Ge(100)-(2×1), with one SH and one H on each dimer, and every SH on the same side of the row, recoil ejection of SH from the surface, kick along the outward normal to the group SH as a whole, which has 1 S-Ge bond to the surface and whose S lies 0.23 Å below the highest atom, 1.28 nm² cell at 0 K, one trajectory after a recoil of 3.325 eV by r2SCAN molecular dynamics -> out-of-plane translational kinetic energy of the SH group at time 13.09 fs 2.57 eV, out-of-plane translational kinetic energy of the SH group at time 26.08 fs 1.72 eV, out-of-plane translational kinetic energy of the SH group at time 45.88 fs 0.90 eV, out-of-plane translational kinetic energy of the SH group at time 70.08 fs 0.52 eV, out-of-plane translational kinetic energy of the SH group at time 103.08 fs 0.30 eV